Simulation summary

DD-PBE0 on HSE06 geometries run on β-Si3N4, O-Hf pair (O(i)–Hf(Si)), charge -1, spin 1/2, about C1 symmetry, nucleus: N with 3 Si at 1.73 to 1.75 Å, 4.84 Å from the atom with the most spin (remark: this charge is never the stable one) finished: isotropic part of the nitrogen-14 hyperfine tensor = 2.59 MHz, ¹⁴N dipolar HFCC A_dip (A∥ = A_iso + 2A_dip) = 1.20 MHz, quadrupolar coupling constant CQ for nitrogen-14 = -2.39 MHz, spin-up minus spin-down electron count in the atom's Voronoi cell = 0.020 electrons
r²SCAN on HSE06 geometries run on wurtzite AlN (P63mc), Mo on Al's site, charge -1, spin 2, about C1 symmetry, nucleus: N with 3 Al at 1.82 to 1.84 Å and 1 Mo at 2.18 Å, 2.18 Å from the atom with the most spin (remark: in a test radical the isotropic part was over 25% off the all-electron value) finished: isotropic part of the nitrogen-14 hyperfine tensor = 3.19 MHz, ¹⁴N dipolar HFCC A_dip (A∥ = A_iso + 2A_dip) = -0.41 MHz
HSE06 run on wurtzite GaN (P63mc), Mn-F pair (Mn(Ga)–F(N)), charge +1, spin 5/2, about Cs symmetry, nucleus: N with 3 Ga at 1.90 to 1.92 Å and 1 Mn at 2.03 Å, 2.03 Å from the atom with the most spin finished: isotropic part of the nitrogen-14 hyperfine tensor = 0.69 MHz, ¹⁴N dipolar HFCC A_dip (A∥ = A_iso + 2A_dip) = 0.29 MHz, quadrupolar coupling constant CQ for nitrogen-14 = -1.35 MHz, nuclear quadrupole coupling asymmetry η = 0.10, spin-up minus spin-down electron count in the atom's Voronoi cell = 0.062 electrons, net s-electron spin within the atom's projector augmented-wave sphere = 0.001 electrons
PBEsol on HSE06 geometries run on cubic BN, H-S pair (H(i)–S(N)), charge +1, spin 1/2, about Cs symmetry, nucleus: N with 1 H at 1.03 Å and 3 B at 1.53 to 1.54 Å, 2.37 Å from the atom with the most spin (remark: this charge is never the stable one) finished: isotropic part of the nitrogen-14 hyperfine tensor = 46.4 MHz, ¹⁴N dipolar HFCC A_dip (A∥ = A_iso + 2A_dip) = 9.36 MHz, quadrupolar coupling constant CQ for nitrogen-14 = 0.38 MHz, spin-up minus spin-down electron count in the atom's Voronoi cell = 0.138 electrons